First-principles data

A metal with a share of the trapped electrons at an O vacancy (charge 0) in amorphous InGaZnO4 (cooled at 3 K/ps) was studied in r2SCAN (remark: such values missed their lab check; a learned potential made the glass), where its ⁷¹Ga nuclear quadrupole coupling constant C_Q (mean absolute value, 19 sites with Ga in that position) equals 21.8 MHz, its lower end of the range of unsigned ⁷¹Ga quadrupole couplings C_Q at 19 such gallium sites equals 10.9 MHz, its absolute ⁷¹Ga C_Q (highest of 19 sites where that metal is Ga) equals 48.5 MHz and its standard deviation (1σ) of the magnitude of the ⁷¹Ga quadrupolar coupling constant C_Q over 19 sites where that atom is Ga equals 8.8 MHz.